First-principles data

- tetragonal ordered HfGe0.5Si0.5O4 [P-4m2]: WC effective mass of electrons 0.58 m_0
- tetragonal RbCl2 [I4/mmm], +3% biaxial strain in the (110) plane: DFT-PBEsol effective mass of electrons 1.26 m_0
- orthorhombic ordered W0.75Mo0.25O3 [Pmmm]: vdW-DF (remark: doubtful: the gap is so narrow that the bands may be inverted) effective mass of electrons 0.23 m_0
- PbHfN2O8 [P-3]: DFT-HSE06 effective mass of electrons 0.81 m_0
- LaBiAl2O6 [P-3m1]: WC effective mass of electrons 0.45 m_0
- trigonal CsAgPtF6 [P312]: DFT-HSE06 (remark: doubtful) effective mass of electrons 3.37 m_0
- orthorhombic Ga5AlP2As4 [Pmm2], +3.6% shear strain between [010] and [001]: DFT-r2SCAN effective mass of electrons 0.18 m_0
- rhombohedral RaSnF6 [R-3]: DFT-PBEsol effective mass of electrons 0.55 m_0
- In2ZrBr6 [R-3]: HLE17 effective mass of electrons 2.33 m_0
- rhombohedral ordered Ba0.5Sr0.5SnF6 [R-3m]: DFT-PBEsol effective mass of electrons 0.58 m_0
- rhombohedral LiHgSeH [R-3m]: r²SCAN+rVV10 effective mass of electrons 0.15 m_0
- triclinic C6H8O4 [P1], at 2 GPa: TASK (remark: doubtful) effective mass of electrons 2.86 m_0
- tetragonal ordered Mg0.4Cd0.2Zn0.4Se [I-4m2]: DFT-PBEsol effective mass of electrons 0.12 m_0
- Pb2SnTiO6 [P4/mmm]: DFT-PBEsol (remark: doubtful) effective mass of electrons 0.71 m_0
- trigonal ordered HfSnS2.5Se1.5 [P3m1]: r²SCAN+D3(BJ) effective mass of electrons 0.53 m_0
- monoclinic CdBe2S3 [Cc]: DFT-PBEsol effective mass of electrons 0.43 m_0
- monoclinic C10F8N2 [P2_1/c]: rVV10 (remark: doubtful) effective mass of electrons 4.78 m_0
- CH4N2Se [Pmc21], +3.6% shear strain between [100] and [001]: DFT (LDA) effective mass of electrons 1.63 m_0
- triclinic C8H8OS2 [P-1], +1.5% biaxial strain in the (001) plane: rVV10 (remark: doubtful) effective mass of electrons 4.35 m_0
- monoclinic AlNbO4, -0.75% uniaxial strain along [010]: DFT-HSE06 (remark: doubtful) effective mass of electrons 1.29 m_0
- CsF [Fm-3m], on the lattice of TlF: DFT (LDA) effective mass of electrons 0.48 m_0
- rhombohedral AgBiS2 [R-3m]: DFT-PBEsol effective mass of electrons 0.26 m_0
- ScHfNO2 [I212121], +1% biaxial strain in the (001) plane: DFT-HSE06 effective mass of electrons 0.62 m_0
- trigonal ZrW2O8 [P-3m1]: r²SCAN+D3(BJ) (remark: doubtful: it relaxed to a cell whose proportions differ from the given one's by over 8%) effective mass of electrons 0.81 m_0
- rhombohedral CdGa4Sb4S [R3m]: DFT-r2SCAN effective mass of electrons 0.04 m_0
- MgGeP2 [I-42d], +1% biaxial strain in the (001) plane: DFT-HSE06 effective mass of electrons 0.35 m_0
- ZnAl2O4 spinel [Fd-3m], +1.2% biaxial strain in the (111) plane: DFT-PBEsol effective mass of electrons 0.33 m_0
- orthorhombic ordered RbTa0.5Nb0.5O3 [Imm2]: mBEEF effective mass of electrons 0.60 m_0
- BaTa2Se2S4 [Cm], at 0.5 GPa: DFT-r2SCAN effective mass of electrons 1.10 m_0
- AuAlBrI3 [P1]: rVV10 effective mass of electrons 0.30 m_0
- cubic Cu2O [Pn-3m], +4.5% shear strain between [110] and [001]: BEEF-vdW effective mass of electrons 0.91 m_0 [experiment: unstrained Cu2O (cuprite, Pn-3m): electron mass = 0.99 m_e (polaron mass, before polaron correction)]
- In3Al2P4As [R3m]: SOGGA11 effective mass of electrons 0.31 m_0